First-principles data

monoclinic Pb3Se2Sn2Te3(1 1 0) surface (C2/m), t_film = 8.3 Å by PET-OMAD-S (machine-learned potential) -> surface energy 0.41 J/m2
hexagonal Co3SiTi2(10-10) surface (P6_3/mmc), t_film = 4.1 Å by MACE-MPA-0 (machine-learned potential) -> surface energy 2.46 J/m2
trigonal BiCaI6K(11-20) surface (P312), t_film = 3.9 Å by PBEsol -> surface energy 0.17 J/m2
hexagonal CoGeSc(10-10) surface (P-62m), t_film = 11.0 Å by HSE06 (remark: doubtful: it includes the strain energy of another functional's geometry) -> surface energy 2.22 J/m2
orthorhombic CuIrZr(1 0 0) surface (Cmcm), t_film = 6.3 Å by r2SCAN+SOC (remark: doubtful: it includes the strain energy of another functional's geometry) -> surface energy 2.15 J/m2
monoclinic MgV2O6 (magnesium metavanadate) (C2/c), (0 0 1) face, t_film = 8.1 Å by OFR2 (remark: doubtful: it includes the strain energy of another functional's geometry) -> surface energy 0.92 J/m2
rhombohedral Au2GeSb(11-20) surface (R-3m), t_film = 4.0 Å by SCAN+rVV10 (remark: doubtful: it includes the strain energy of another functional's geometry) -> surface energy 0.86 J/m2
NiAs-type IrSn (P63/mmc), (110) surface, 10.4 Å film by SOGGA -> surface energy 1.47 J/m2
orthorhombic Pt3Sb2(1 1 0) surface (Ibam), t_film = 16.7 Å by PET-OMAD-S (machine-learned potential) -> surface energy 1.45 J/m2
trigonal CoNi3Pd4(11-20) surface (P3m1), t_film = 3.9 Å by EAM (force field) -> surface energy 1.85 J/m2
monoclinic Bi5Sn2Sr4(1 0 0) surface (P2/m), t_film = 16.0 Å by MS0 (remark: doubtful: it includes the strain energy of another functional's geometry) -> surface energy 0.60 J/m2
rhombohedral La2PPd6(0001) surface (R-3m), t_film = 22.6 Å by optB88-vdW (remark: doubtful: it includes the strain energy of another functional's geometry) -> surface energy 1.21 J/m2
tetragonal CuGa5Ti4(1 1 0) surface (P4/m), t_film = 8.8 Å by PBEsol -> surface energy 2.19 J/m2
orthorhombic LaPTe(0 1 0) surface (Pnma), t_film = 8.0 Å by r2SCAN+D4 -> surface energy 0.81 J/m2
cubic RuSn(1 1 0) surface (Pm-3m), t_film = 9.0 Å by PBEsol -> surface energy 1.25 J/m2
Fe2CoNi4 (I4/mmm), (110) surface, 8.7 Å film by PBEsol -> surface energy 2.73 J/m2
hexagonal Al3RhSc3Sn2(10-10) surface (P-62m), t_film = 6.0 Å by optB86b-vdW (remark: doubtful: it includes the strain energy of another functional's geometry) -> surface energy 1.29 J/m2
tetragonal Al4Co2CuRu(1 0 0) surface (I4/mmm), t_film = 7.9 Å by r2SCAN -> surface energy 2.09 J/m2
Zr2TiIr2In3 (Amm2), (010) surface, 6.4 Å film by MACE-MPA-0 (machine-learned potential) -> surface energy 1.65 J/m2
orthorhombic Ir5MgSc6(0 0 1) surface (Immm), t_film = 13.7 Å by PBEsol -> surface energy 1.87 J/m2
tetragonal CuRu4Zr5(1 1 0) surface (P4/mmm), t_film = 4.6 Å by HSE06 (remark: doubtful: it includes the strain energy of another functional's geometry) -> surface energy 2.00 J/m2
Cs2TaBr6 (P-3m1), (0001) surface, 12.5 Å film by PBEsol -> surface energy 0.04 J/m2
orthorhombic AgN2NaO4(1 0 0) surface (Fdd2), t_film = 5.8 Å by r2SCAN (remark: doubtful: it includes the strain energy of another functional's geometry) -> surface energy 0.20 J/m2
NbGe2 (P6422), (0001) surface, 6.8 Å film by r2SCAN+SOC (remark: doubtful: it includes the strain energy of another functional's geometry) -> surface energy 1.92 J/m2